We ran HSE06 on the manganese tin sulfide MnSnS4 (space group P2/m) and found that its theoretical band gap is 0.83 eV.